First-principles data

Calculations on the (100) face of TiIn3 intermetallic [I4/mmm] (6.2 Å film) with r²SCAN+SOC yield a work function of 4.26 eV.
Calculations on Au3Ag12Cu intermetallic [P4/mmm] with GAM (remark: doubtful) yield a density of states within about 0.4 eV of the Fermi level of 0.296 states/eV per atom.
Calculations on the IrSbS(100) surface [Pca2_1] (12.1 Å film) with PBEsol yield a calculated band gap of 0.15 eV.
Calculations on KPtF6 (potassium hexafluoroplatinate(V)) [R-3m] with HSEsol (remark: doubtful: the run may have ended in a false, metastable or unconverged electronic or spin state) yield a density of states within about 0.4 eV of the Fermi level of 0.639 states/eV per atom.
With PBEsol, we obtain for a sheet of ScBr3 an ionization energy of 7.21 eV.
With r2SCAN, we obtain for a neutral Ge monovacancy in magnesium ruthenium iridium germanide (MgRuIrGe) [F-43m] (32-atom cell) a mean outward shift of the defect site's first shell of neighbours of 0.032 Å and a largest shift of a host atom of 0.055 Å.
With PBEsol+SOC, we obtain for As incorporated on the Se sublattice in a sheet of Th2S2SeH2 (1 in 4) an ionization energy of 6.72 eV.
With r2SCAN, we obtain for the (100) surface of NiHfAs2 [P4/nmm] (7.6 Å film) a density of states within about 0.2 eV of the Fermi level of 0.720 states/eV per atom.
With HSE06, we obtain for the (11-20) face of Rh2Sn3 intermetallic [P6_3/mmc] (4.2 Å film) a calculated band gap of 0.00 eV.
Calculations on a neutral Mg monovacancy (next to 10 Mg and 2 Y) in Mg5Y intermetallic [R32] (24-atom cell) with revTPSS yield a density of states within about 0.4 eV of the Fermi level of 0.642 states/eV per atom.
With r²SCAN+SOC, we obtain for the (100) face of gadolinium cobalt aluminum germanide (Gd2CoAl4Ge2) [I4/mmm] (4.1 Å film) a work function of 3.63 eV.
Calculations on Mn incorporated on the Cu sublattice in iridium rhodium copper silicide (IrRhCuSi) [F-43m] (1 in 8) with LDA (remark: doubtful: it includes the strain energy of another functional's geometry) yield a substitution energy of 0.26 eV.
With MACE-MPA-0 (machine-learned potential), we obtain for TaW3Mo2 intermetallic [P4/mmm] an elastic constant C44 of 108.7 GPa, a Poisson's ratio (Hill average) of 0.326, a longitudinal speed of sound in a polycrystal of 5.692 km/s, a transverse speed of sound in a polycrystal of 2.891 km/s and an elastic Debye temperature of 380.9 K.
Calculations on Nb2CrMn intermetallic [Fm-3m] with r2SCAN yield a density of states within about 0.2 eV of the Fermi level of 0.824 states/eV per atom and a mean Fermi velocity of 3.978 10⁵ m/s.
With HSE06, we obtain for Ca3SnPb2Hg3O6Cl6 [Cm] a calculated band gap of 3.26 eV.
Calculations on the (110) face of calcium palladium arsenide (Ca3Pd2As4) [C2/m] (8.1 Å film) with PBEsol yield a density of states within about 0.2 eV of the Fermi level of 0.366 states/eV per atom.
With r2SCAN, we obtain for Ba2CaTaO6 [C2/m] a mean distance from Ba to its 12 nearest neighbours of 3.020 Å.
Calculations on a neutral P monovacancy (site 1 of 4) in ordered AlP0.625Sb0.375 [Amm2] (32-atom cell) with r2SCAN yield a mean outward shift of the defect site's first shell of neighbours of -0.082 Å and a largest shift of a host atom of 0.291 Å.
Calculations on Pb incorporated on the Ge sublattice in CdIn2GeAs4 [I-42m] (1 in 4) with mTASK yield a calculated widest gap near the Fermi level of 0.349 eV and a calculated gap between filled and empty levels of 0.349 eV.
With r2SCAN, we obtain for the (110) surface of anatase HfO2 [I41/amd] (4.2 Å film) a mean distance to the nearest neighbour of 1.950 Å, a distance between the film's outermost nuclei of 2.905 Å and a shortest distance between two atoms of 1.912 Å.
Calculations on a (0001)-cut slab of Pd3Cu intermetallic (about 9 Å thick, with Au for the outermost Cu) with r2SCAN yield a work function of 5.28 eV.
Calculations on a neutral H interstitial in BaGa3Al4 intermetallic [P4/mmm] (32-atom cell, from the pure elements) with AM05 (remark: doubtful: it includes the strain energy of another functional's geometry) yield a defect formation energy of 0.39 eV.
With r²SCAN+rVV10, we obtain for an atomically thin sheet of hafnium tin platinum sulfide (HfSnPtS6) [P312] (2 layers) an electron affinity of 4.99 eV.
Calculations on Ge substituting for C (site 5 of 6) in HfTa2Nb3C6 [P3m1] (1 in 24) with r²SCAN+rVV10+SOC (remark: doubtful: it includes the strain energy of another functional's geometry) yield a substitution energy of 3.66 eV.